Calculated properties

| crystal | symmetry | case | method | calculated minimum direct band gap [eV] | experimental value |
|---|---|---|---|---|---|
| CdHgTe2 | Pmm2 | - | HISS | 1.004 | - |
| rhombohedral Ba2TlIO6 | R-3, no. 148 | - | GW (G₀W₀@PBE) | 4.143 | - |
| AgInTe2 | I-42d | at 0.5 GPa | HISS | 1.414 | AgInTe2 (I-42d) at ambient pressure: smallest direct gap 1.12 eV (300 K, absorption) |
| rhombohedral GaAl3BAs5 | R3m, no. 160 | on the lattice of InAl3BAs5 | evGW@r2SCAN | 1.086 | - |